Simulation summary

Compound, System, Functional, Remark, Result
adsorbed Al(CH3CH(CH2)CH3)3 on the aluminum-terminated (100) surface of NiAl, -, detailed balance with unit sticking on rev-vdW-DF2, "this method missed its lab check on binding energies; some starts fell apart, so it may be short-lived", log10 k_des (s⁻¹) at 200 °C 0.2; log10 k_des (s⁻¹) at 300 °C 3.5; log10 k_des (s⁻¹) at 400 °C 5.8
adsorbate-free Co (0001) facet, "surface Co atom (bonded to 9 Co, and to N of the adsorbate; 0.2 Å above the adsorbate-free surface's top heavy atom; one of 3 alike) beside adsorbed atomic N, coverage 1.19 per nm²", RPBE ΔSCF on r2SCAN+rVV10 geometries, "its calibration, in a metal, may not carry over; about the mean of a spin-split line", BE(Co 2p3/2) relative to the Fermi edge with single-line experimental calibration 778.34 eV
amorphous In-Ga-Zn-O (In:Ga:Zn = 2:1:2), "O atom (bonded to 2 In and 1 Ga; 3.81 Å from the defect) at interstitial H (charge -1; as a hydroxyl; nearest metals Zn at 2.6 Å, Zn at 2.7 Å, In at 2.7 Å, Ga at 3.0 Å and Zn at 3.2 Å)", HSE06 on r2SCAN geometries, "such values missed their lab check; a learned potential made the glass; it may ionize in a larger cell; metals trap two of the electrons, and in HSE06 such forms are almost never as stable as charge +1; includes a lasting rearrangement of the glass", C_Q (e²qQ/h) of ¹⁷O 4.65 MHz
monolayer of PtS2 atop a polar Ga2Te3 monolayer isostructural with α-In2Se3, "2×2 on √3×√3 cells, rotated by 30°, the polar layer strained to fit, as the polar layer's dipole switches from away from PtS2 to toward it", optB86b-vdW, "not checked against measurements; rough, as the gap is nearly or fully closed; sensitive to the choice of valence shells", ΔE 0.93 meV Å⁻²
"oxidation of the Si-Si bond of SiHF-Si by peracetic acid with HF in water, on an edge of a ten-atom silicon cage capped with H as on a (100) face (cluster model)", "3 further explicit waters, etchant at 1 mol/L, its parts already together, multistep oxidation", ωB97M-V/C-PCM//B3LYP-D4, this method missed its lab check, "G(reactant complex) − G(separated reactants) at 25 °C 20.5 kJ mol⁻¹; free energy ΔG of the reaction intermediate referenced to infinitely separated reactants (adduct, 25 °C) 57.4 kJ mol⁻¹; ΔG(25 °C) for separated reactants → TS2 (Si–Si and O–O cleavage with Si–O formation and H transfer) 84.0 kJ mol⁻¹; Gibbs free energy of the product complex relative to the separated reactants at 25 °C -483.4 kJ mol⁻¹"
germanium adatom on osmium (0001), -, transition-state theory on r2SCAN+rVV10, this method missed its lab check on barriers, adatom hop rate per path along the easy diffusion direction at 25 °C 3.8e+07 s⁻¹; adatom hop rate per path along the easy diffusion direction at 100 °C 3.7e+08 s⁻¹; adatom hop rate per path along the easy diffusion direction at 250 °C 4.9e+09 s⁻¹; adatom hop rate per path along the easy diffusion direction at 400 °C 2.1e+10 s⁻¹
amorphous ternary oxide containing indium and gallium in a mole ratio of 1 to 5, "O atom (bonded to 1 In and 2 Ga; 3.05 Å from the defect) at an O vacancy (charge 0; the missing O was bonded to 3 Ga; nearest metals Ga at 1.5 Å, Ga at 1.6 Å, Ga at 2.1 Å, Ga at 3.3 Å and Ga at 3.4 Å)", HSE06 on r2SCAN geometries, "such values missed their lab check; a learned potential made the glass; the sign means little, as η is near 1", C_Q (e²qQ/h) of ¹⁷O 3.79 MHz
amorphous ternary oxide containing indium and gallium in a mole ratio of 2 to 1, "Ga atom (neighbours O at 1.83, 1.83, 1.90 and 1.92 Å; nearest metal In at 3.22 Å; 2.23 Å from the defect) at interstitial H (charge +1; as a hydroxyl; nearest metals Ga at 2.2 Å, Ga at 2.5 Å, In at 2.7 Å, In at 2.8 Å and Ga at 2.8 Å)", r2SCAN ΔSCF, "not checked against measurements; a learned potential made the glass; without the cell's charged background, about 0.2 eV higher per unit of positive charge", Ga 2p binding energy relative to the average for gallium in the defect-free film 0.27 eV